Compound	Space group	System	Functional	Remark	Result
hexagonal Ca2AuCuP2	P-6m2	neutral Au_Ca center, 24-atom supercell, referenced to the pure elements	r2SCAN	-	formation energy 3.49 eV
cubic BaBi3	Pm-3m	(311) slab, slab thickness = 9.1 Å	HSE06	doubtful	density of states within about 0.2 eV of the Fermi level 0.341 states/eV per atom